First-principles data

| formula | space group | theory | result |
|---|---|---|---|
| Li3Fe3CrO8 | C2/m, #12 | r2SCAN+U | effective density of valence states at 300 K 9e+19 per cm³; distance to the next valence band of its spin 0.02 eV; distance to the valence top of the other spin 0.06 eV |
| Pd6CuAg2 | Fmmm | DFT (r2SCAN) | unscreened plasma energy of free electrons 5.89 eV; least unscreened plasma energy over polarisations 5.37 eV; lowest plasmon 7.19 eV; plasmonic quality −ε1/ε2 at 633 nm 0.65; sunlight absorbed by an opaque piece 31 %; daylight through a 10 nm film 27 % |
| Rb2Pt(CO3)2 | C2/m | DFT (r2SCAN) | computed least direct gap 1.72 eV; computed band gap with spin-orbit coupling 1.72 eV |
| Sr3Ni6Si2P4 | Immm, #71 | DFT (r2SCAN) | width of hyperbolic range 0.00 eV; mean interband ε2 from 800 to 2500 nm 30 |